Calculated properties

| crystal | system | method | remark | H binding energy (positive if bound) relative to interstitial H 4.9 Å into GaN, Fermi level at the GaN VBM [eV] | energy to release H into an interstitial site 4.9 Å into GaN, Fermi level mid-gap in GaN [eV] |
|---|---|---|---|---|---|
| Ge on Ga's site with added H near the interface of Si3N4 on the polar faces of GaN | in the GaN, 3.2 Å away from interface 1 with Si3N4, gallium face (0001) | r2SCAN | one site in one model; the passivant doesn't stay bonded at the defect; not checked against measurements | -0.50 | -0.50 |